DFT results

When Mg(PO2F2)2·2H2O (P-1) is calculated with r2SCAN+rVV10, the density ρ is 2.43 g/cm3, the ΔE vs. competing phases is 10 meV/atom and the cohesive energy (E_coh) is 4.52 eV per atom.
We ran r2SCAN+rVV10 on ZrNI (P4/nmm) and found that its density ρ is 5.83 g/cm3, its ΔE vs. competing phases is 63 meV/atom and its cohesive energy (E_coh) is 5.68 eV per atom. Measurements on ZrNI (FeOCl type, Pmmn) find a density of 5.31 g/cm³ (X-ray density, X-ray powder diffraction).
We ran r²SCAN on hexagonal ScPd2B (P6_222) and found that its density ρ is 7.50 g/cm3, its ΔE vs. competing phases is 150 meV/atom, its cohesive energy (E_coh) is 5.28 eV per atom and its DOS at the Fermi level is 0.19 per eV per atom.
When monoclinic NaLaOsN4 (P2_1) is calculated with r²SCAN, the density ρ is 5.03 g/cm3, the ΔE vs. competing phases is 60 meV/atom and the cohesive energy (E_coh) is 5.12 eV per atom.
We ran r²SCAN on La2Mn3P4 (Ibam) and found that its density ρ is 5.22 g/cm3, its ΔE vs. competing phases is 58 meV/atom, its cohesive energy (E_coh) is 4.51 eV per atom and its DOS at the Fermi level is 0.12 per eV per atom.
We ran r²SCAN on La4BiO4Br (Cmmm) and found that its density ρ is 6.70 g/cm3, its ΔE vs. competing phases is -51 meV/atom and its cohesive energy (E_coh) is 6.23 eV per atom.
We ran r²SCAN on monoclinic GaAlGe2Te2 (P2_1/m) and found that its density ρ is 4.77 g/cm3, its ΔE vs. competing phases is -1 meV/atom and its cohesive energy (E_coh) is 3.45 eV per atom.
When rhombohedral Y2Ni8Zn9 (R-3m) is calculated with r²SCAN, the density ρ is 7.90 g/cm3, the ΔE vs. competing phases is 79 meV/atom, the cohesive energy (E_coh) is 3.35 eV per atom and the DOS at the Fermi level is 0.59 per eV per atom.
When hexagonal NaRhS2 (P6_3/mmc) is calculated with r2SCAN+rVV10, the density ρ is 4.45 g/cm3, the ΔE vs. competing phases is 23 meV/atom and the cohesive energy (E_coh) is 4.19 eV per atom.
We ran r²SCAN on Sc2Ni2GeTe (R-3m) and found that its density ρ is 6.32 g/cm3, its cohesive energy (E_coh) is 4.77 eV per atom and its DOS at the Fermi level is 0.526 per eV per atom.
We ran r²SCAN on tetragonal AgB5S8 (P-42m) and found that its density ρ is 3.26 g/cm3 and its cohesive energy (E_coh) is 4.43 eV per atom.
We ran r2SCAN+U on monoclinic MnTcI2Cl4 (C2) and found that its density ρ is 3.78 g/cm3.